DFT results

formula & system & functional & remark & net Mo growth per cycle (100 °C) [atoms/nm²] & net Mo growth per cycle (200 °C) [atoms/nm²] & net Mo growth per cycle (300 °C) [atoms/nm²] & net Mo growth per cycle (400 °C) [atoms/nm²] \\
\hline
thermal ALD of Mo on Mo(110) from Mo(N(CH3)2)4, then O2, then NH3 & doses: 10 Pa for 2 s then 100 Pa for 10 s then 100 Pa for 10 s, with 5 s purges & a mean-field microkinetic model on r2SCAN+rVV10//rev-vdW-DF2 (worse than guessing on published processes) & this model missed its lab check; the model has no sink for the precursor's carbon, so any that stays limits growth; saturation is unsure, as dense layers rebuild the surface; no growth of Mo, with solid MoO2 favoured; that may be false, as this functional puts deposition too far uphill & 0.00 & 0.00 & 0.00 & 0.00 \\